Calculated properties

Within r²SCAN+U+rVV10, CuCs2Br2Cl2 (Cmce, orthorhombic) is found to have a nearest neighbours (Cu–Cl) of 2.26 Å, a nearest neighbours (Cu–Br) of 2.51 Å and a nearest neighbours (Cs–Cl) of 3.49 Å. Within r2SCAN meta-GGA, Ga3Ru2Li (Cmmm, orthorhombic) is found to have a plasma frequency of 4.43 eV, a rms Fermi velocity of 5.63 ×10⁵ m/s, a resistivity times mean free path of 15.6 ×10⁻¹⁶ Ω m², a lowest plasma frequency of 3.64 eV, a highest plasma frequency of 4.78 eV and a resistivity times mean free path along best axis of 13.2 ×10⁻¹⁶ Ω m². AuPt4 (Immm, orthorhombic) was studied in r2SCAN meta-GGA, where its unscreened plasma energy of free electrons equals 5.69 eV, its least unscreened plasma energy over polarisations equals 4.33 eV, its plasmonic quality −ε1/ε2 at 633 nm equals 1.0, its sunlight absorbed by an opaque piece equals 22 %, its daylight through a 10 nm film equals 20 % and its width of hyperbolic range equals 0.00 eV. Within r2SCAN meta-GGA, VCoO4 (Cmcm, orthorhombic) is found to have a r2SCAN gap without the coupling of 1.08 eV.